Task: estimate the r²SCAN result for Al2GaInSb2As2 (Cm) (+2.4% uniaxial deformation along [010]).
Answer: elastic strain energy 4.137 meV atom⁻¹ and uniaxial stress (tension positive) 1.995 GPa

Task: estimate the r²SCAN result for Pb3SnS4 (lead tin sulfide) (R-3m) (under biaxial strain of +2.4% in the (0001) plane).
Answer: elastic strain energy 7.594 meV atom⁻¹ and ⟨σ∥⟩ (tension positive) 1.906 GPa

Q: What does GGA-PBEsol give for Cd4SSeTe2 (R3m) (-0.5% biaxial strain in the (0001) plane)?
A: The elastic strain energy is 0.371 meV atom⁻¹ and the ⟨σ∥⟩ (tension positive) is -0.391 GPa.

Task: estimate the GGA-PBEsol result for ordered In0.75Al0.25As (P3m1) (under biaxial strain of -0.75% in the (0001) plane).
Answer: elastic strain energy 1.195 meV atom⁻¹ and ⟨σ∥⟩ (tension positive) -0.965 GPa